Computed values

CsLaTe2 (space group R3m), (11-20) surface, 4.7 Å film by HISS (remark: doubtful: it includes the strain energy of another functional's geometry) => E_surf 0.31 J/m^2